At the r²SCAN level, Y2Cu2Al (P4/mbm) shows a hyperbolic bandwidth of 0.00 eV and a mean imaginary dielectric constant ε₂ due to interband transitions at wavelengths of 800 to 2500 nm of 34. According to HSE06, rhombohedral barium holmium indium sulfide (Ba3HoInS6) (R-3c, #167) (remark: 4f levels left out) has a calculated bandgap energy of 3.48 eV. According to r²SCAN, Ti2NbAl (Cmcm) has a V/N of 16.8 Å³ per atom. According to r2SCAN+rVV10, Y3InSe6 (Cmc21) has an electron effective mass of 0.80 mₑ. According to r2SCAN shifted to the HSE06 gap, monoclinic B2 Eu2 Mg1 O6 (C2/m, #12) has a long-wavelength refractive index of 1.88, an electronic part of the relative permittivity (ε_el) of 3.52, a 589 nm refractive index of 1.95, a Δn(λ → ∞) of 0.109, a birefringence (λ = 589 nm) of 0.136 and a direct optical absorption onset E_onset at 1 μm⁻¹ of 2.81 eV. According to r²SCAN, tetragonal intermetallic Y5Al3 (I4/mcm, #140) has a net magnetic moment μ of 0.14 μB/atom. At the r²SCAN level, cubic intermetallic HfPtCu4 (F-43m, #216) shows a Fermi-level density of states g(E_F) in the presence of SOC of 0.28 per eV per atom and a cohesive energy including spin-orbit coupling of 4.88 eV atom⁻¹. At the r²SCAN level, monoclinic intermetallic Sr3Ag2Zn4 (C2/m, #12) shows a V/N of 25.7 Å³ per atom. At the r²SCAN level, monoclinic potassium sodium hafnium oxide (KNaHfO3) (C2/c, #15) shows a cohesive energy including spin-orbit coupling of 5.49 eV atom⁻¹. At the r²SCAN level, hexagonal hafnium zirconium phosphide (HfZrP2) (P-6m2, #187) shows an E_f of -1.50 eV atom⁻¹. According to r²SCAN, tetragonal As1 Sb1 Sc2 Ti2 (I4mm, #107) has an electric field gradient (EFG) V_zz at titanium nuclei of -2.53 ×10²¹ V/m², a quadrupole asymmetry parameter for titanium of 0.14, an abs(C_Q) for Ti of 15.1 MHz, a highest Ti NQR frequency of 3.23 MHz, an electric field gradient (EFG) V_zz at antimony nuclei of 4.60 ×10²¹ V/m² and a quadrupole asymmetry parameter for antimony of 0.11. At the r²SCAN level, orthorhombic Cs1 Np1 O6 Sb1 (Imma, #74) shows an E_f of -2.37 eV atom⁻¹.